Simulation summary

crystal & space group & case & method & remark & result \\
\hline
calcium bismuth hafnium oxide (CaBi2HfO6) & R3, No. 146 & N_O defect, site 9b at 0.01 0.42 0.78 & r2SCAN with HSE06 band edges & - & N_unpaired (q = +3) 2; N_unpaired (q = +2) 1; N_unpaired (q = +1) 0.00; N_unpaired (q = -1) 0.00 \\
scandium gallium nitride (ScGa7N8) & Cm, No. 8 & Mg_Sc defect & r2SCAN with HSE06 band edges & further charges may be stable & N_unpaired (q = 0) 1; N_unpaired (q = -1) 0.00 \\
C12H6Li2O4 & P21/c, No. 14 & Vac_O defect, site 4e at 0.1 0.67 0.57 & r2SCAN+rVV10 with HSE06 band edges & - & N_unpaired (q = +1) 1; N_unpaired (q = 0) 0.00 \\
BaGe2O5 & Cmce, No. 64 & K_Ba defect & r2SCAN with HSE06 band edges & further charges may be stable & N_unpaired (q = 0) 1; N_unpaired (q = -1) 0.00 \\
KBaYSi2O7 & P21/c & N on O's site, site 4e at 0.18 0.7 0.76 & r2SCAN with HSE06 band edges & further charges may be stable & N_unpaired (q = 0) 1; N_unpaired (q = -1) 0.00 \\
spinel MgSc2Se4 & Fd-3m & Mg on Sc's site & r2SCAN with HSE06 band edges & further charges may be stable & N_unpaired (q = 0) 1; N_unpaired (q = -1) 0.00 \\
BaY2Si2O7F2 & P-1, No. 2 & O_F defect, site 2i at 0.35 0.48 0.07 & r2SCAN with HSE06 band edges & further charges may be stable & N_unpaired (q = +1) 0.00; N_unpaired (q = 0) 1; N_unpaired (q = -1) 0.00 \\
AlV3O9 & C2/c & Al vacancy & r2SCAN with HSE06 band edges & - & N_unpaired (q = +3) 0.00; N_unpaired (q = +2) 1; N_unpaired (q = +1) 0.00; N_unpaired (q = 0) 1; N_unpaired (q = -1) 0.00; N_unpaired (q = -3) 0.00 \\